Calculated properties

WC gives SrNi2As2 in I4/mmm, No. 139 a density of states within about 0.2 eV of the Fermi energy of 0.546 states/eV per atom. HSE06 gives WMoRu5Ir in Amm2 a density of states within about 0.2 eV of the Fermi energy of 0.604 states/eV per atom. optB86b-vdW gives AlVPd2 in P4/mmm, No. 123 a density of states within about 0.2 eV of the Fermi energy of 0.884 states/eV per atom and an average Fermi velocity of 3.189 10⁵ m/s. TM gives CrHfWN3 in P3m1, No. 156 (on the lattice of CrTiWN3) a density of states within about 0.2 eV of the Fermi energy of 0.436 states/eV per atom. r2SCAN gives MoNi2Al in P4/mmm (+1.5% shear strain between [110] and [001]) a density of states within about 0.2 eV of the Fermi energy of 0.757 states/eV per atom, an average Fermi velocity of 3.852 10⁵ m/s, an elastic strain energy of 1.351 meV atom⁻¹ and a shearing stress of 2.352 GPa. HSE06 gives TiNb2Ru3 in P4/mmm, No. 123 a density of states within about 0.2 eV of the Fermi energy of 0.856 states/eV per atom. GW (G0W0@PBEsol) predicts that A15 V3Ga has a density of states within about 0.2 eV of the Fermi energy of 1.708 states/eV per atom. PBEsol gives Ta2VB4 in Immm a density of states within about 0.2 eV of the Fermi energy of 0.356 states/eV per atom, a Hill-averaged shear modulus G_H of 220.4 GPa, a polycrystalline Young's modulus (Hill) of 530.2 GPa, a Hill-averaged Poisson ratio of 0.203, a polycrystalline longitudinal sound velocity of 7.281 km/s and an aggregate shear-wave velocity V_S of 4.445 km/s. r2SCAN predicts that ordered HgS0.25Te0.75 in R3m, No. 160 (on the lattice of Cd4STe3) has a density of states within about 0.2 eV of the Fermi energy of 0.048 states/eV per atom. LDA gives ordered In0.75Ga0.25Bi in P-43m, No. 215 a density of states within about 0.2 eV of the Fermi energy of 0.102 states/eV per atom. SOGGA predicts that CoIn4 in Pm-3m has a density of states within about 0.2 eV of the Fermi energy of 0.444 states/eV per atom. PBEsol gives InGeGaTe3 in I4mm (-1% biaxial strain in the (100) plane) (remark: doubtful: the average over energy may be far from the value at the Fermi level itself, and can even change the other way) a density of states within about 0.2 eV of the Fermi energy of 0.397 states/eV per atom. HISS gives FrAgF5 in C2/m (-1% biaxial strain in the (010) plane) a density of states within about 0.2 eV of the Fermi energy of 0.058 states/eV per atom. LDA predicts that SbBPAs in Pmm2, No. 25 has a density of states within about 0.2 eV of the Fermi energy of 0.211 states/eV per atom and an average Fermi velocity of 7.573 10⁵ m/s. HSE06 predicts that AgCu2Zn4 in I4/mmm, No. 139 has a density of states within about 0.2 eV of the Fermi energy of 0.197 states/eV per atom. LDA gives Ti3WCN3 in P4/mmm, No. 123 a density of states within about 0.2 eV of the Fermi energy of 0.444 states/eV per atom.